crystal	space group	case	theory	longest Ta bond length in the first coordination shell [Å]	perpendicular strain ε_⊥ along the (010) normal [%]
Ta2O5	Cmmm	-0.5% biaxial strain in the (010) plane	LDA	2.186	0.314